Crystal	Space group	Case	Method	Calculated E_gap [eV]
chalcopyrite-type CuPN₂	-	[001] axis strained uniaxially by -2.4%	HSE	3.33
Pb₄O₂TeSe	Amm2	-	HSE	0.92